First-principles data

SrCa3CdO5 (R3m)
functional: HSE06
calculated min. direct gap: 4.16 eV

Ba16 Hf8 S35 (P1)
functional: HSE06
calculated min. direct gap: 1.09 eV